Calculated properties

formula, space group, theory, electron effective mass [electron masses]
Y2CuAgSe4, Cm, r2SCAN meta-GGA, 0.91